Calculated properties

| Compound | Symmetry | Theory | Result |
|---|---|---|---|
| heidornite (Na<sub>2</sub>Ca<sub>3</sub>B<sub>5</sub>O<sub>8</sub>(SO<sub>4</sub>)<sub>2</sub>(OH)<sub>2</sub>Cl) | - | r²SCAN | average QTAIM charge of Na 0.91 e; average QTAIM charge of Ca 1.68 e; average QTAIM charge of H 0.61 e; average QTAIM charge of B 2.43 e; average QTAIM charge of S 4.09 e; average QTAIM charge of Cl -0.79 e |
| BaCu<sub>2</sub>GeSe<sub>4</sub> | I222 | r2SCAN+rVV10 | average QTAIM charge of Ba 1.49 e; average QTAIM charge of Cu 0.33 e; average QTAIM charge of Ge 1.02 e; average QTAIM charge of Se -0.79 e |
| Fe-Co-Ir compound FeCo<sub>4</sub>Ir<sub>15</sub> | P4/mmm | r²SCAN | average QTAIM charge of Fe 0.92 e; average QTAIM charge of Co 0.64 e; average QTAIM charge of Ir -0.23 e |
| La<sub>9</sub>Ni<sub>5</sub>O<sub>19</sub> (lanthanum nickel oxide) | Fmm2 | r2SCAN+U | average QTAIM charge of La 2.10 e; average QTAIM charge of Ni 1.29 e; average QTAIM charge of O -1.33 e |
| Nb<sub>3</sub>Ga<sub>2</sub>C (niobium gallium carbide) | P4<sub>1</sub>32 | r²SCAN | average QTAIM charge of Nb 0.98 e; average QTAIM charge of Ga -0.55 e; average QTAIM charge of C -1.84 e |
| Ca<sub>2</sub>HfWO<sub>6</sub> (calcium hafnium tungsten oxide) | P2<sub>1</sub>/c | r2SCAN+U | average QTAIM charge of Ca 1.60 e; average QTAIM charge of Hf 2.66 e; average QTAIM charge of W 2.49 e; average QTAIM charge of O -1.39 e |
| Sr<sub>2</sub>SnSe<sub>5</sub> (strontium tin selenide) | P2<sub>1</sub>2<sub>1</sub>2 | r2SCAN+rVV10 | average QTAIM charge of Sr 1.52 e; average QTAIM charge of Sn 1.30 e; average QTAIM charge of Se -0.87 e |
| V12ZnSn3 | Pmmm | r²SCAN | average QTAIM charge of V 0.40 e; average QTAIM charge of Zn -1.00 e; average QTAIM charge of Sn -1.28 e |
| Rb<sub>2</sub>SiS<sub>4</sub> | C2/m | r2SCAN+rVV10 | average QTAIM charge of Rb 0.84 e; average QTAIM charge of Si 2.68 e; average QTAIM charge of S -1.09 e |
| Y<sub>4</sub>PdSe<sub>3</sub> (yttrium palladium selenide) | Cmmm | r²SCAN | average QTAIM charge of Y 1.73 e; average QTAIM charge of Pd -2.18 e; average QTAIM charge of Se -1.58 e |
| PdGe (palladium germanide) | P6<sub>3</sub>/mmc | r²SCAN | average QTAIM charge of Pd -0.39 e; average QTAIM charge of Ge 0.39 e |
| Pd<sub>7</sub>P (palladium phosphide) | Aea2 | r²SCAN | average QTAIM charge of Pd -0.04 e; average QTAIM charge of P 0.26 e |
| Ba<sub>2</sub>InTeS<sub>5</sub> | Cmc2<sub>1</sub> | r2SCAN+rVV10 | average QTAIM charge of Ba 1.50 e; average QTAIM charge of In 1.29 e; average QTAIM charge of Te 0.91 e; average QTAIM charge of S -1.04 e |
| Ti-Mo-Ni compound Ti<sub>4</sub>MoNi<sub>3</sub> | Pmmm | r²SCAN | average QTAIM charge of Ti 1.25 e; average QTAIM charge of Mo -1.14 e; average QTAIM charge of Ni -1.29 e |
| K<sub>2</sub>Zr(AsO<sub>4</sub>)<sub>2</sub> | P-3 | r²SCAN | average QTAIM charge of K 0.89 e; average QTAIM charge of Zr 2.79 e; average QTAIM charge of As 2.84 e; average QTAIM charge of O -1.28 e |
| C17H14FeO3 | P-1 | r2SCAN+rVV10 | average QTAIM charge of Fe 0.84 e; average QTAIM charge of H 0.04 e; average QTAIM charge of C 0.13 e; average QTAIM charge of O -1.22 e |